First-principles data

| compound | symmetry | system | functional | computed smallest direct gap [eV] | measured |
|---|---|---|---|---|---|
| gamma-Si3N4 | Fd-3m | -0.8% biaxial strain in the (110) plane | DFT-PBEsol | 3.213 | unstrained Si3N4 (γ, spinel, Fd-3m): band gap 5.05 eV |